Crystal	Space group	Method	Mean Bader charge (Sn) [e]	Mean Bader charge (Se) [e]
Sn2Se3	R-3c	r²SCAN+rVV10	1.14	-0.76